Calculated properties

We ran rVV10 on Cd_Ga in U-Ga compound UGa3 in Pm-3m (1/24 substitution) and found that its mean density of states in a window of roughly ±0.4 eV centred on EF is 1.021 states/eV per atom and its total spin magnetic moment of the cell is 0.000 μ_B.